Simulation summary

r2SCAN predicts that CrThN2 (Pmmn, orthorhombic) has a calculated energy gap of 0.00 eV.

HSE06 gives Tl2SiSe3 (P-1, triclinic) a calculated energy gap of 2.05 eV. Experiment gives Tl2SiSe3 (phase not stated) a band gap of 2.1 eV.

r2SCAN gives HfMn6Ga2Sn4 (P6/mmm) a calculated energy gap of 0.00 eV.

HSE06 predicts that ZnPt3O6 (Cmmm, orthorhombic) has a calculated energy gap of 1.23 eV.